crystal & symmetry & case & functional & remark & result \\
\hline
Fe5Ga & C2/m & (100) surface, 10.4 Å film & r2SCAN meta-GGA & - & mean density of states in a window of roughly ±0.2 eV centred on E$_F$ 0.496 states/eV per atom; near-E$_F$ spin polarization -33.97 %; largest atomic spin magnetic moment 2.995 Bohr magnetons \\
Ag$_2$Al$_2$SSe$_3$ & C2 & (100)-oriented surface, 10.8 Å film & rVV10 & - & electron affinity (EA) 4.71 eV \\
Ti$_4$SiC$_2$Sb & P$\bar{6}$m2 & neutral $\mathrm{Ti_{Sb}}$ defect, 32-atom cell & rev-vdW-DF2 & - & mean density of states in a window of roughly ±0.4 eV centred on E$_F$ 0.584 states/eV per atom \\
Ru$_2$IrCuAl$_2$ & P4/mmm & (101)-oriented surface, 8.4 Å film & r2SCAN meta-GGA & - & surface energy 2.58 J m-2 \\
TaVO$_5$ & P$\bar{1}$ & - & SCAN+rVV10 & doubtful: it includes the strain energy of another functional's geometry & energy of mixing ΔE$_{mix}$ (reference states: Ta$_2$O$_5$ and V$_2$O$_5$, both in space group C2/c) 18.82 meV per atom \\
Y$_3$ScAg$_2$ & P4/mmm & (110)-oriented surface, 10.0 Å film & HSE03 & - & mean density of states in a window of roughly ±0.2 eV centred on E$_F$ 0.876 states/eV per atom \\
r-TiAl$_2$ & - & neutral $\mathrm{V_{Ti}}$ defect, 24-atom cell, Ti-rich & r2SCAN meta-GGA & - & formation energy E$_f$ 2.28 eV \\
sodium gallate & I$\bar{4}$2d & (110)-oriented surface, 5.5 Å film & MS1 & doubtful: it includes the strain energy of another functional's geometry & surface energy 1.11 J m-2 \\
Au2CuZn4 & R-3m & - & GGA-PBEsol & - & bulk modulus 118 GPa \\
IrRhPt$_4$Al$_8$ & P2/m & - & PET-OMat-S (machine-learned potential) & - & bulk modulus 163 GPa \\
Ca$_3$RhCu & Pmmn & (001)-oriented surface, 12.9 Å film & rVV10 & doubtful: it includes the strain energy of another functional's geometry & surface energy 0.69 J m-2 \\
Ag$_2$CdSiS$_3$Se & Cm & (010)-oriented surface, 7.8 Å film & HSE06 hybrid DFT & - & average nearest-neighbor distance 2.284 Å; film thickness t from the outermost nuclear positions 7.795 Å; smallest interatomic separation 2.055 Å \\
NbAu$_2$ & P6/mmm & $\mathrm{Re_{Au}}$ defect, 16.7% Re & r2SCAN meta-GGA & - & cell length a 4.616 Å; cell length c 2.779 Å; average distance from the dopant site to its 11 nearest neighbors 2.860 Å; lattice volume change on a per-atom basis -0.633 % \\
Li2SrAg2P2 & R-3m & (10-11) surface, 11.0 Å film & r2SCAN meta-GGA & - & surface energy 1.12 J m-2 \\
FeTi$_2$Si$_2$ & C2/m & (010)-oriented surface, 3.7 Å film & GGA-PBEsol & - & mean density of states in a window of roughly ±0.2 eV centred on E$_F$ 0.995 states/eV per atom \\
LaInPo$_2$ & Amm2 & - & TM & doubtful: it includes the strain energy of another functional's geometry & enthalpy of formation -0.95 eV/atom \\
ScPt$_2$Zn$_2$Ga$_2$ & R$\bar{3}$m & (0001)-oriented surface, 13.8 Å film & GGA-PBEsol & - & vacuum work function 3.98 eV \\
CaPdBi & - & film with its surfaces parallel to the (100) planes, about 11 Å thick (on the ordered crystal's own axes), with Sb for the outermost Bi & r2SCAN meta-GGA & - & vacuum work function 4.01 eV \\
TaV3B4 & Cm & - & PET-MAD-S 1.6 (machine-learned potential) & - & enthalpy of formation -0.87 eV/atom \\
LaRhPdGa$_2$ & P4/nmm & neutral $\mathrm{Pd_{Rh}}$ defect, 30-atom cell & r2SCAN meta-GGA & - & mean density of states in a window of roughly ±0.4 eV centred on E$_F$ 0.547 states/eV per atom \\
Ta$_3$In$_2$Se$_6$ & R32 & - & GGA-PBEsol & - & enthalpy of formation -0.73 eV/atom \\
CsRbLi$_2$Br$_4$ & Imm2 & - & DFT-LDA & - & energy of mixing ΔE$_{mix}$ (reference states: RbLiBr$_2$ and CsLiBr$_2$, both in space group Immm) 3.221 meV per atom \\
TiNbFe$_4$ & F$\bar{4}$3m & neutral $\mathrm{Fe_{Ti}}$ defect, 24-atom cell, from the pure elements & GGA-PBEsol & doubtful & formation energy E$_f$ 0.99 eV \\
V6Ge2P & P31m & neutral V vacancy (13-fold site), 27-atom cell & GGA-PBEsol & - & mean density of states in a window of roughly ±0.4 eV centred on E$_F$ 0.915 states/eV per atom \\
SnSi3Ge4C8 & Fmm2 & - & PET-OMat-S (machine-learned potential) & - & arithmetic mean of the Voigt and Reuss shear moduli 144.2 GPa; Young's modulus (Voigt–Reuss–Hill average) 337.8 GPa; frequency of the highest optical mode at Γ in the computed cell 799.5 1/cm; energy of mixing ΔE$_{mix}$ (reference states: SiGeC$_2$ and SnGeC$_2$, both in space group P$\bar{4}$m2) 14.01 meV per atom; Hill-averaged Poisson ratio 0.171; Vickers hardness (empirical model) 21.77 GPa \\
YNiGa2 & Cmcm & (001) surface, 6.6 Å film & r2SCAN meta-GGA & - & mean density of states in a window of roughly ±0.2 eV centred on E$_F$ 0.799 states/eV per atom \\
Cs2TiF6 & Fm-3m & - & r2SCAN meta-GGA & - & calculated E$_{gap}$ 5.68 eV \\
silver tellurite & P2$_1$/c & - & r2SCAN meta-GGA & - & smallest interatomic separation 1.886 Å \\
calcium metagermanate wollastonite & P$\bar{1}$ & $\mathrm{Sr_{Ca}}$ defect (site 3 of 3), 1 in 6 & r2SCAN meta-GGA & - & substitution energy 0.16 eV \\
KVCl$_6$ & F$\bar{4}$3m & - & r2SCAN meta-GGA & doubtful & electron band mass 1.93 m0 \\
Mg$_2$LaPt$_2$ & I4/mmm & - & HSE06 hybrid DFT & - & mean density of states in a window of roughly ±0.4 eV centred on E$_F$ 0.385 states/eV per atom \\
Sr2SbSnP & P21/m & - & PET-OMat-S (machine-learned potential) & without LO-TO splitting & highest Γ-point phonon frequency 283 1/cm \\